Simulation summary

Calculations on a lone Ni adatom at a step of Cu(100) whose edge runs along a close-packed row with transition-state theory on r2SCAN+rVV10 (remark: this method missed its lab check on barriers) yield a rate per path of descending the step by a hop (25 °C) of 0.00012 s⁻¹, a rate per path of descending the step by a hop (100 °C) of 0.25 s⁻¹, a rate per path of descending the step by a hop (250 °C) of 1600 s⁻¹ and a rate per path of descending the step by a hop (400 °C) of 210000 s⁻¹.